RhIrB2 (No. 187) was studied in phonons alone in PBEsol, at 300 K, where its electron λ_mfp(300 K) equals 27.8 nm.

LaMgNi3Cu (R3m) was studied in phonons alone in PBEsol, at 300 K, where its electron λ_mfp(300 K) equals 13.8 nm.